adsorption system SiHOC(CH₃)(CHC(CH₃)(O)) on iridium (111) by rev-vdW-DF2 -> shortest O–Ir bond length between adsorbate and surface 2.13 Å, shortest C–Ir bond length between adsorbate and surface 2.16 Å, shortest Si–Ir bond length between adsorbate and surface 2.35 Å, longest carbon-carbon bond length in the adsorbate 1.55 Å, maximum C-O bond length within the adsorbate 1.42 Å, O–Si bond length in the adsorbate 1.67 Å